TiV2Mo (F-43m), (110) surface, 4.3 Å film by PET-OMat-S (machine-learned potential) => surface formation energy 2.10 J/m²